Calculations on an C guest atom in an interstitial hole of the asymmetric 86° (8 9̄ 1 5)/(4 3̄ 1̄ 1̄5) grain boundary of A3 (hcp) Ru (site ranked 53 of 84 by stability with a machine-learned interatomic potential (1 = most stable), 0.97 solute atoms/nm²) with RPBE (remark: not checked against measurements) yield a segregation energy from its most stable site in bulk Ru (negative if bound) of -0.33 eV.